Simulation summary

Ag2AuSb (I4/mmm) was studied in DFT-r2SCAN, where its current spin polarization P (majority minus minority) equals 0.00 %, its minimum plasma energy ħω_p over all directions equals 6.70 eV, its max. eigenvalue of the ω_p tensor equals 7.39 eV, its resistivity–mean free path product equals 10.8 10⁻¹⁶ Ω m², its ρλ figure of merit along the optimum axis equals 10.3 10⁻¹⁶ Ω m² and its (ρλ)_max (worst axis) equals 12.0 10⁻¹⁶ Ω m². Within DFT-r2SCAN, HgTiS2 (P6_3/mmc) is found to have a current spin polarization P (majority minus minority) of 0.00 %, a minimum plasma energy ħω_p over all directions of 1.23 eV, a max. eigenvalue of the ω_p tensor of 2.11 eV, a resistivity–mean free path product of 48.2 10⁻¹⁶ Ω m², a ρλ figure of merit along the optimum axis of 38.5 10⁻¹⁶ Ω m² and a (ρλ)_max (worst axis) of 97.2 10⁻¹⁶ Ω m². InSb2Se (C2/m) was studied in DFT-r2SCAN, where its current spin polarization P (majority minus minority) equals 0.00 %, its minimum plasma energy ħω_p over all directions equals 1.60 eV, its maximum plasma frequency (r2SCAN) equals 3.22 eV, its resistivity–mean free path product equals 50.2 10⁻¹⁶ Ω m², its ρλ figure of merit along the optimum axis equals 30.1 10⁻¹⁶ Ω m² and its (ρλ)_max (worst axis) equals 98.1 10⁻¹⁶ Ω m². Ag4Sn (R-3m) was studied in r²SCAN+rVV10, where its current spin polarization P (majority minus minority) equals 0.00 %, its rms group velocity of electrons at the Fermi energy equals 13.17 10⁵ m/s, its minimum plasma energy ħω_p over all directions equals 7.56 eV, its resistivity–mean free path product equals 10.2 10⁻¹⁶ Ω m², its ρλ figure of merit along the optimum axis equals 9.5 10⁻¹⁶ Ω m² and its (ρλ)_max (worst axis) equals 11.8 10⁻¹⁶ Ω m². Within DFT-r2SCAN, TiCuAu3 (Cm) is found to have a current spin polarization P (majority minus minority) of 0.00 %, a minimum plasma energy ħω_p over all directions of 2.15 eV, a max. eigenvalue of the ω_p tensor of 3.34 eV, a resistivity–mean free path product of 26.0 10⁻¹⁶ Ω m², a ρλ figure of merit along the optimum axis of 16.2 10⁻¹⁶ Ω m² and a (ρλ)_max (worst axis) of 43.5 10⁻¹⁶ Ω m². Within DFT-r2SCAN, Mg2SbN (Cmcm) is found to have a current spin polarization P (majority minus minority) of 0.00 %, a minimum plasma energy ħω_p over all directions of 1.32 eV, a max. eigenvalue of the ω_p tensor of 7.52 eV, a resistivity–mean free path product of 17.6 10⁻¹⁶ Ω m², a ρλ figure of merit along the optimum axis of 10.3 10⁻¹⁶ Ω m² and a (ρλ)_max (worst axis) of 104.6 10⁻¹⁶ Ω m². Within DFT-r2SCAN, BaGaSi5 (Pnma) is found to have a current spin polarization P (majority minus minority) of 0.00 %, a minimum plasma energy ħω_p over all directions of 0.90 eV, a max. eigenvalue of the ω_p tensor of 5.80 eV, a resistivity–mean free path product of 37.9 10⁻¹⁶ Ω m², a ρλ figure of merit along the optimum axis of 14.1 10⁻¹⁶ Ω m² and a (ρλ)_max (worst axis) of 362.2 10⁻¹⁶ Ω m².